Simulation summary

## Ge₇Si₂₅ (P1, no. 1), substitutional aluminum impurity at the germanium site (AlGe), site 1a at 1.0 0.99 0.25
HSE06 results
transition level above valence band (0/-1): 0.03 eV
transition level below conduction band (0/-1): 1.03 eV

## ZnBeTe₂(122) surface (Pmn2₁, no. 31), Te termination above Zn₂Be₂Te₂, from the bulk band edges
HSE06 results
ionization energy: 5.50 eV

## Sc₂Ti₂SbAs(101) surface (I4mm, no. 107), Sc termination above Ti and, on the other side, Sb termination above Ti
r2SCAN results
mean surface energy: 1.53 J/m²
mean tensile surface stress averaged over directions: 1.6 N/m

## CaGa2P2 (P63/mmc), O on P's site, in the growth that favours it most
r2SCAN with HSE06 band edges results
remark: further charges may be stable
formation energy with Fermi level in mid gap: 2.03 eV